Calculated properties

At the MACE-MPA-0 (machine-learned potential) level, MgCdO2 [R3m] shows a Debye characteristic temperature from elastic data of 350.0 K.

At the BEEF-vdW level, BaIn2Se4 [I422] shows a Debye characteristic temperature from elastic data of 170.3 K.

According to GGA-PBEsol, IrNiGeSi [Pmc2<sub>1</sub>, No. 26] has a Debye characteristic temperature from elastic data of 375.3 K.

At the GGA-PBEsol level, BaLi<sub>2</sub>Se<sub>2</sub> [I4/mmm, No. 139] shows a Debye characteristic temperature from elastic data of 272.6 K.

At the GGA-PBEsol level, VPd<sub>2</sub>Ni [P4/mmm, No. 123] shows a Debye characteristic temperature from elastic data of 420.8 K.

According to GGA-PBEsol, LuBiO<sub>4</sub> [C2/c, No. 15] has a Debye characteristic temperature from elastic data of 345.9 K.

At the HISS level, Ti<sub>2</sub>Nb<sub>2</sub>Ru [R-3m, No. 166] shows a Debye characteristic temperature from elastic data of 330.5 K.

According to BEEF-vdW, NaAlSe<sub>2</sub> [P-3m1, No. 164] has a Debye characteristic temperature from elastic data of 324.1 K.